Simulation summary

Within r2SCAN+U+rVV10, monoclinic TiPuCl6 (C2/m, #12) is found to have a conduction-band effective mass at 12° from [10−1] of 1.9 m0, a conduction-band effective mass at 13° from [101] of 11 m0 and a me* along b of 18 m0.

Within r²SCAN, orthorhombic AlZnON (Pca21, #29) is found to have a c-axis electron effective mass of 0.27 m0, an electron effective mass along a of 0.27 m0 and a me* along b of 0.34 m0.

Within r²SCAN, trigonal Sr2BO3Br (P-3m1, #164) is found to have an in-plane (ab) electron effective mass of 0.46 m0 and a c-axis electron effective mass of 0.64 m0.

Within r²SCAN, monoclinic WSr3O6 (C2/m, #12) is found to have a me* along b of 0.68 m0, an effective electron mass at 10° to the c direction of 1.0 m0 and an electron effective mass at 10° from the normal to the bc plane of 3.3 m0.

triclinic C11H14BrNO2 (P-1, #2) was studied in r2SCAN+rVV10, where its conduction-band effective mass at 10° from [1−10] equals 9.9 m0 and its conduction-band effective mass at 21° from [110] equals 36 m0.

AgNiIrF6 (P-31c) was studied in r2SCAN+U, where its in-plane (ab) electron effective mass equals 0.59 m0 and its c-axis electron effective mass equals 0.58 m0.

triclinic BiPbF5 (P1, #1) was studied in r²SCAN, where its conduction-band effective mass at 13° from [1−10] equals 0.71 m0, its conduction-band effective mass at 6° from [11−1] equals 1.5 m0 and its conduction-band effective mass at 26° from [111] equals 5.0 m0.

Within r2SCAN+rVV10, monoclinic C13H8F2O (C2/c, #15) is found to have a me* along b of 4.8 m0 and a c-axis electron effective mass of 4.9 m0.

Within r²SCAN, rhombohedral SnLiK2F6 (R-3m, #166) is found to have an in-plane (ab) electron effective mass of 0.99 m0 and a c-axis electron effective mass of 6.2 m0.

monoclinic C6H10Ba2O12S2 (P21/m, #11) was studied in r2SCAN+rVV10, where its electron effective mass along a equals 1.8 m0 and its me* along b equals 34 m0.

Within r²SCAN, orthorhombic WKRb2O3F3 (Fmm2, #42) is found to have a c-axis electron effective mass of 4.0 m0, a me* along b of 4.5 m0 and an electron effective mass along a of 17 m0.

rhombohedral Sb2PoSe2 (R3m, #160) was studied in r2SCAN+rVV10, where its in-plane (ab) electron effective mass equals 0.19 m0 and its c-axis electron effective mass equals 0.40 m0.

Within r²SCAN, orthorhombic BiBO3 (Pna21, #33) is found to have a c-axis electron effective mass of 0.66 m0, an electron effective mass along a of 1.4 m0 and a me* along b of 2.1 m0.

Within r²SCAN, monoclinic BaKBP2O8 (Cc, #9) is found to have an effective electron mass at 14° to the c direction of 0.54 m0 and a conduction-band effective mass normal to that direction of 0.59 m0.

Within r2SCAN+rVV10, orthorhombic BiTlSeCl2 (Cmcm, #63) is found to have an electron effective mass along a of 0.099 m0, a c-axis electron effective mass of 0.12 m0 and a me* along b of 2.2 m0.

K2U2O7 (P21/c) was studied in r²SCAN, where its me* along b equals 3.5 m0 and its c-axis electron effective mass equals 4.1 m0.

Within r2SCAN+U, ZnMnSnO4 (Imma) is found to have an electron effective mass along a of 0.27 m0, a c-axis electron effective mass of 0.28 m0 and a me* along b of 0.28 m0.

monoclinic Cs4AsH (C2/c, #15) was studied in r2SCAN+rVV10, where its conduction-band effective mass at 2° from [10−1] equals 0.39 m0, its me* along b equals 0.47 m0 and its conduction-band effective mass at 22° from [101] equals 0.50 m0.

monoclinic Ho2TbRb3O6 (C2/m, #12) was studied in r²SCAN, where its me* along b equals 0.56 m0, its electron effective mass along a equals 0.56 m0 and its effective mass of electrons along the ab-plane normal equals 0.64 m0.

hexagonal U3Rb3Ge2O13 (P-62c, #190) was studied in r2SCAN+U, where its in-plane (ab) electron effective mass equals 8.5 m0 and its c-axis electron effective mass equals 6.5 m0.

CuSeO3·2H2O (P212121) was studied in r²SCAN, where its c-axis electron effective mass equals 3.7 m0, its electron effective mass along a equals 20 m0 and its me* along b equals 23 m0.

Within r2SCAN+U, monoclinic TiK2CsF6 (P21/c, #14) is found to have an electron effective mass along a of 45 m0.

tetragonal CaRbCsBr4 (I4mm, #107) was studied in r2SCAN+rVV10, where its in-plane (ab) electron effective mass equals 0.39 m0 and its c-axis electron effective mass equals 0.41 m0.

monoclinic Ni7Li5O12 (C2, #5) was studied in r2SCAN+U, where its me* along b equals 1.6 m0, its conduction-band effective mass at 4° from [10−1] equals 2.4 m0 and its electron effective mass at 22° from the normal to the bc plane equals 27 m0.